First-principles data

Crystal	Case	Theory	Remark	Segregation energy from the ninth atomic layer to the top atomic layer (a covered site) (negative if favourable) [eV]	Segregation energy from the ninth atomic layer to the top atomic layer (a threefold site next to one anion) (negative if favourable) [eV]
H-covered, 2×2-reconstructed GaP(001) surface	neutral Se atom on P's site, every dimer bearing a single H, lateral cell area of 1.18 nm²	RPBE//r²SCAN+rVV10	r2SCAN+rVV10 missed its lab check; includes a rearrangement of the surface	-0.53	-1.11